DFT results

Q: What does rSCAN give for ordered Mg0.75Hg0.25O [Pmm2]?
A: The density of states within about 0.2 eV of the Fermi level is 0.015 states/eV per atom.

Task: estimate the PBEsol result for Ga4AlSb3As2 [Imm2].
Answer: elastic Debye temperature 284.5 K

Q: What does r2SCAN give for NaLuRuH6 [F-43m] (+4.5% shear strain between [110] and [001])?
A: The lowest optical phonon at the zone centre (negative if imaginary) is 126.9 cm⁻¹, the mean electronic relative permittivity is 4.983 and the long-wavelength refractive index (mean over directions) is 2.232.

Q: What does LDA give for MgGa3 [P4/mmm]?
A: The formation energy is -0.10 eV/atom.

Task: estimate the HSE06 result for Cu2HgSiSeS2Te [Cm] (-0.5% uniaxial strain along [100]) (remark: without LO-TO splitting).
Answer: highest zone-center phonon 480 cm-1

Task: estimate the r2SCAN+D3(BJ) result for GeSiC2 [P-6m2] (+1% uniaxial strain along [1-100]) (remark: without LO-TO splitting).
Answer: highest zone-center phonon 928 cm-1

Q: What does PBE0 give for CsCl2 [C2/m] (on the lattice of CsBr2)?
A: The lowest optical phonon at the zone centre (negative if imaginary) is 25.04 cm⁻¹.

Task: estimate the r2SCAN+D3(BJ)-ATM result for Cs2PoBrCl5 [I4mm] (+3% biaxial strain in the (100) plane).
Answer: volume 34.9 Å³/atom